First-principles data

1. a-SiO2 (4.1 Si-CH3/nm²), reaction SiMe3(NMe2) → SiMe3* + NMe2* (opening one of the surface's Si-O bonds; SiMe3(NMe2) = (dimethylamino)trimethylsilane), lateral cell area: 1.45 nm²: r2SCAN+rVV10 (remark: this method missed its lab check on barriers; a higher saddle may lie on the way; an unconfirmed saddle; may include the release of crowding strain; one patch of a glass that a learned potential made; the slab may have a lower form) activation barrier (from the adsorbed state) 1.51 eV, transition-state energy (relative to the separated reactants) 0.90 eV
2. Si(100)-(2×1), with one H on each dimer atom, etch step (*Ge)(*Si)(*SiH)SiH + HCl(g) → (*Ge)(*SiH)SiHCl + *SiH (HCl breaking the Si-Si back bond; Ge in place of one of the site's Si neighbours), 1.18 nm² cell: HSE06-D3(BJ)//r2SCAN+rVV10 (remark: r2SCAN+rVV10 missed its lab check on barriers; a higher saddle may lie on the way; other bonds change too) activation barrier (from the adsorbed state) 1.67 eV, transition-state energy (relative to the separated reactants) 1.45 eV, reverse barrier 1.67 eV, overall barrier (largest rise from any state to a later one) 1.67 eV